Task: estimate the vdW-DF2 result for rhombohedral ZnSb2Te (R3m).
Answer: energy of formation -0.19 eV per atom